{"formula": "supported Ta_6 on the bare CoSi2(111) surface terminated by the Si-Co-Si trilayer", "case": "most favorable stacked or standing-up configuration", "xc": "r²SCAN+rVV10", "remark": "the heaped form may be barely stable, or a saddle", "min. d(Ta–Ta), intracluster [Å]": 2.37, "shortest distance to a surface Si atom [Å]": 2.44, "total Bader charge of the cluster [e]": 3.35, "net Hirshfeld spin moment of the cluster [μB]": 0.7, "metal–support adhesion energy of the whole cluster, with the free cluster held in its adsorbed shape (positive if bound) [eV]": 22.50}